{"formula": "α-Al₂O₃", "case": "complex formed by N substituting for O and Cu in an interstitial position, charge-state-specific ground-state geometry", "xc": "DD-r2SCAN", "remark": "not checked against measurements", "transition level above valence band (+1/0) [eV]": 5.17, "pressure coefficient of the transition level's height above the valence band (+1/0) [meV/GPa]": 3, "pressure coefficient of the transition level's depth below the conduction band (+1/0) [meV/GPa]": 48}
{"formula": "monoclinic ZrO₂", "sg": "P2₁/c, no. 14", "case": "Te substituting for O, O site with 3 Zr ligands, mean bond length 2.09 Å, net spin moment 1 μB when the charge is +1 and 0 μB when it is 0", "xc": "r2SCAN", "remark": "it has rearranged away from the named sites; one charge is never the lowest (negative U); this method missed its lab check", "transition level above valence band (+1/0) [eV]": 1.98, "transition level below conduction band (+1/0) [eV]": 2.18}
{"formula": "rock salt MgO", "case": "P substituting for O, net magnetization 0 μB (q = +3), 1 μB (q = +2)", "xc": "r2SCAN", "remark": "it has rearranged away from the named sites; one charge is never the lowest (negative U); this method missed its lab check", "transition level above valence band (+3/+2) [eV]": 1.45, "transition level below conduction band (+3/+2) [eV]": 4.24}
{"formula": "4H-SiC", "case": "Hg substituting for Si, charge-state-specific ground-state geometry", "xc": "DD-r2SCAN", "remark": "not checked against measurements", "transition level above valence band (0/-1) [eV]": 1.33, "pressure coefficient of the transition level's height above the valence band (0/-1) [meV/GPa]": 4, "pressure coefficient of the transition level's depth below the conduction band (0/-1) [meV/GPa]": -1}
{"formula": "zircon-type ZrSiO₄", "case": "P substituting for Zr", "xc": "r2SCAN with HSE06 band edges", "remark": "the carriers may be the host's own; a charge may not be stable; the host's gap may be too narrow; this method missed its lab check", "transition level above valence band (-1/-2) [eV]": 6.03, "transition level below conduction band (-1/-2) [eV]": 0.42}
{"formula": "substitutional B on the N site (B_N) in freestanding monolayer h-BN", "xc": "HSE06", "remark": "such values missed their lab check", "transition level above valence band (+1/0) [eV]": -0.17, "transition level relative to the vacuum level (+1/0) [eV]": -6.74, "transition level above valence band (0/-1) [eV]": 3.77, "transition level relative to the vacuum level (0/-1) [eV]": -2.80}
{"formula": "hexagonal La2O3", "sg": "P-3m1", "case": "interstitial W", "xc": "r2SCAN with HSE06 band edges", "remark": "a lower state may be missing; spin-orbit coupling matters here, and is left out; less sure for a partly filled d or f shell; r2SCAN misplaces the host's 4f levels; an unsure finite-size correction; the host's gap may be too narrow", "transition level above valence band (+6/+4) [eV]": 2.32, "transition level below conduction band (+6/+4) [eV]": 2.97, "transition level above valence band (+4/+2) [eV]": 2.90, "transition level below conduction band (+4/+2) [eV]": 2.38}
{"formula": "wurtzite AlN", "case": "Co in an interstitial position", "xc": "HSE06", "remark": "a lower state may be missing; less sure for a partly filled d or f shell; the host's gap may be too narrow; this method missed its lab check", "transition level above valence band (+2/+1) [eV]": 1.41, "transition level below conduction band (+2/+1) [eV]": 4.19, "transition level above valence band (+1/0) [eV]": 4.37, "transition level below conduction band (+1/0) [eV]": 1.23, "transition level above valence band (0/-1) [eV]": 4.91, "transition level below conduction band (0/-1) [eV]": 0.69}